First-principles data

[r2SCAN+rVV10] free-standing HfO2 slab (parent phase: monoclinic P21/c, orientation: (011), cation layers: 8), with 3 NH3 taken up on each face per 37 Å² cell (remark: not checked against measurements): E_surf (mean of both faces, relative to the crystal and free NH3 at 0 K) = 0.34 J/m^2, excess energy over the bulk monoclinic (P21/c) polymorph and free NH3 molecules at 0 K = 99.3 meV per cation, energy of adsorption on the initially bare film, per NH3 (negative when energetically favoured) = -1.274 eV
[rev-vdW-DF2] orthorhombic Ni2Si (dinickel silicide) in No. 62, (011) surface plane, outer planes as cut: Si2/Si2/Ni2/Ni2 at depths of 0.0/0.9/1.1/1.9 Å, axes: 5.0 × 3.7 × 7.0 Å (remark: not checked against measurements): E_surf (at mid-range chemical potentials) = 2.38 J/m^2, E_surf (Si-poor limit) = 2.72 J/m^2, E_surf (Si-rich limit) = 2.04 J/m^2
[optB88-vdW//rev-vdW-DF2] hexagonal Pd2Si (dipalladium silicide) in No. 189, (10-10) surface plane, outer planes as cut: Pd/Pd2Si/Pd/Si at depths of 0.0/1.5/3.0/3.4 Å (remark: not checked against measurements): E_surf (at mid-range chemical potentials) = 1.78 J/m^2
[LDA on r2SCAN+rVV10 geometries] unsupported (10-10) nanosheet of 6 cation layers taken from the wurtzite polymorph of GaN (P6_3mc), 2×1 cell, with 2 HF taken up on each face per 33 Å² cell (remark: not checked against measurements): E_surf (mean of both faces, relative to the crystal and free HF at 0 K) = -0.82 J/m^2, energy above the bulk hexagonal wurtzite phase (P63mc) plus free HF at 0 K = -141.1 meV per cation, energy of adsorption on the initially bare film, per HF (negative when energetically favoured) = -2.822 eV
[RPBE//rev-vdW-DF2] RhSi in Pnma, (001) surface, outer planes as cut: Si/Si/Rh/Rh at depths of 0.0/0.7/1.7/2.3 Å, axes: 5.6 × 3.1 × 6.4 Å (remark: not checked against measurements): E_surf (at mid-range chemical potentials) = 1.96 J/m^2
[PBEsol on r2SCAN+rVV10 geometries] slab model of the orthorhombic Pca21 ZrO2 (001) surface (free-standing, 6 cation layers), polar axis c, 1×2 cell, with 2 × (OH⁻ added on the positive face and H⁺ added on the negative face) per 53 Å² cell (remark: not checked against measurements): E_surf (mean of both faces, relative to the crystal and free H2O at 0 K) = 1.08 J/m^2, excess energy over the bulk monoclinic (P21/c) polymorph and free H2O molecules at 0 K = 352.3 meV per cation, energy of the uncleaved crystal above the bulk monoclinic phase (space group P21/c) = 52.3 meV per cation
[r2SCAN on r2SCAN+rVV10 geometries] unsupported (11-20) nanosheet of 10 cation layers taken from the wurtzite polymorph of AlN (P6_3mc), at +2% biaxial strain, bare (remark: not checked against measurements): E_surf (mean of both faces, relative to the equally strained crystal) = 2.40 J/m^2, energy relative to the bulk wurtzite (P63mc) phase without strain = 435.0 meV per cation, energy of the equally strained crystal that it was cut from relative to the bulk wurtzite (P63mc) phase without strain = 19.7 meV per cation, abs(E_vac(top face) − E_vac(bottom face)) = 0.00 eV
[one-shot HSE06 on r2SCAN+rVV10 orbitals and geometries] anatase TiO2 (101) (bulk I41/amd, free-standing slab, 4 cation layers), at +2% biaxial strain, bare (remark: not checked against measurements): E_surf (mean of both faces, relative to the equally strained crystal) = 0.63 J/m^2